| Compound | Space group | Case | Method | Remark | Magnetic moment [μB/atom] |
|---|---|---|---|---|---|
| MnSbS2Cl | Pnma | (010) surface, 7.5 Å film | DFT (PBEsol) | not the ground state | 1.00 |
| Ti2CrIr | Fm-3m, No. 225 | - | DFT (PBEsol) | - | 0.15 |
| CrAl4 | - | (101) film, about 12 Å thick ({215} on the underlying tetragonal axes) | vdW-DF-cx | doubtful | 0.13 |
| TaRh3 | - | (111) film, about 11 Å thick, with Co for the outermost Rh | DFT (PBEsol) | - | 0.35 |
| Co3PdNi(010) surface | Cmcm, No. 63 | 11.2 Å thick | DFT (LDA) | - | 1.21 |
| Pu2Pd2In | P4/mbm, No. 127 | - | LDA+SOC | not the ground state | 1.87 |
| IrCo4 | I4/mmm | (101) surface, 7.6 Å film | DFT (PBEsol) | - | 1.37 |
| Sc2CrF8(110) surface | C2/m, No. 12 | 5.1 Å thick | DFT (PBEsol) | - | 0.36 |